Calculated properties

the reaction Mo(N(CH3)2)2* + H* → Mo(N(CH3)2)* + HN(CH3)2* on Mo(110) was studied in harmonic transition-state theory on r2SCAN+rVV10//rev-vdW-DF2 (remark: the same calculation in rev-vdW-DF2 missed its lab check on barriers; the saddle is only one stage's, and another may be higher; DFT didn't follow the whole path), where its log10 of the site-normalized forward rate constant in s⁻¹ at unit coverages, 200 °C equals -7.5, its log10 of the site-normalized forward rate constant in s⁻¹ at unit coverages, 300 °C equals -3.8, its log10 of the site-normalized forward rate constant in s⁻¹ at unit coverages, 400 °C equals -1.2 and its log10 of the reverse rate constant in s⁻¹ at 300 °C, per site at unit coverages equals 9.1.